First-principles data

Task: estimate the r2SCAN+rVV10 result for the (110) surface of ZrNi5Al4 (space group P4/mmm) (8.2 Å film).
Answer: surface energy 1.92 J/m2

Q: What does PBEsol give for a (110)-oriented surface of SrCaAg (space group C2/m, No. 12) (thickness t = 8.1 Å)?
A: The surface energy is 0.64 J/m2.

Task: estimate the HSE06 result for MgCdRh8Zn4Ge2 (space group I4/mmm).
Answer: volume 13.9 Å³/atom

Task: estimate the HSE06 result for a (001)-oriented surface of NbPt2Pd6 (space group C2/m, No. 12) (thickness t = 11.8 Å) (remark: doubtful: it includes the strain energy of another functional's geometry).
Answer: surface energy 1.47 J/m2

Q: What does r2SCAN+rVV10 give for the neutral Pd vacancy (V_Pd) (site 1 of 2) in ordered PdTeSe0.5S0.5 (space group P21, No. 4) (24-atom supercell)?
A: The mean outward shift of the defect site's first shell of neighbours is 0.071 Å and the largest shift of a host atom is 0.436 Å.

Q: What does r2SCAN+rVV10 give for a (100)-oriented surface of disilicon carbide (space group I-4m2, No. 119) (thickness t = 8.1 Å)?
A: The density of states within about 0.2 eV of the Fermi level is 0.158 states/eV per atom.

Q: What does HSE06 give for Pt substituting for In in alpha′-Ag3In (space group Pm-3m) (1 in 8)?
A: The density of states within about 0.4 eV of the Fermi level is 0.256 states/eV per atom.

Q: What does r2SCAN give for the neutral P vacancy (V_P) in bismuth monophosphide (space group P2/m, No. 10) (32-atom supercell)?
A: The density of states within about 0.4 eV of the Fermi level is 0.226 states/eV per atom.

Task: estimate the r2SCAN result for the neutral Ge vacancy (V_Ge) (next to 2 Ge, 1 Mo and 5 Pt) in MoPt2Ge3 (space group Pmc21, No. 26) (24-atom supercell, elemental reference states).
Answer: formation energy 2.31 eV

Task: estimate the optB88-vdW result for a Sn-on-Sb substitution (Sn_Sb) in ScHfSb (space group P4/nmm, No. 129) (site fraction 1/8).
Answer: density of states within about 0.4 eV of the Fermi level 0.816 states/eV per atom

Q: What does PBEsol give for Mg2TaN3 (space group C2/m, No. 12)?
A: The hole mass (harmonic mean over directions) is 0.503 m_e, the shear modulus (Hill average) is 142.8 GPa, the Young's modulus (Hill average) is 343.9 GPa, the Poisson's ratio (Hill average) is 0.204 and the longitudinal speed of sound in a polycrystal is 7.270 km/s.

Task: estimate the AM05 result for a Ge-on-Co substitution (Ge_Co) in Co2AlSi2 (space group P-3m1, No. 164) (site fraction 1/12) (remark: doubtful: it includes the strain energy of another functional's geometry).
Answer: substitution energy 3.26 eV